Within r²SCAN, rhombohedral Al1 La1 Ni2 (No. 166) is found to have a La-site V_zz of -10.6 ×10²¹ V/m², a η_Q(La) of 0.00, a La quadrupolar coupling magnitude of 52.9 MHz, a highest-frequency La NQR line of 11.3 MHz, a Ni-site V_zz of 5.82 ×10²¹ V/m² and a η_Q(Ni) of 0.00.

Within r²SCAN, orthorhombic Ag6 Cu1 Zn5 (No. 71) is found to have a plasma energy of 8.44 eV, a r.m.s. Fermi speed of 12.8 ×10⁵ m/s, a figure of merit ρ_0λ of 9.20 ×10⁻¹⁶ Ω m², a smallest principal plasma frequency of 8.07 eV, a plasma frequency along the direction where it is highest of 8.87 eV and a ρ_0λ along the best axis of 8.40 ×10⁻¹⁶ Ω m².

monoclinic Be2 F8 Ga1 Na1 (No. 12) was studied in r²SCAN, where its electron DOS mass m_de equals 0.74 m_0, its electron effective density of states (Nc) at room temperature equals 1.6e+19 per cm³, its energy difference between the first and second conduction bands equals 3.08 eV, its m_h* equals 7.3 m_0, its hole density-of-states effective mass equals 12 m_0 and its valence-band effective DOS at room temperature equals 1e+21 per cm³.

Within r²SCAN, monoclinic Ag2 F8 Mg3 (No. 12) is found to have an energy above hull (E_hull) of 64 meV/atom, a cohesive energy of 4.33 eV atom⁻¹ and a mass per unit volume of 4.19 g cm⁻³.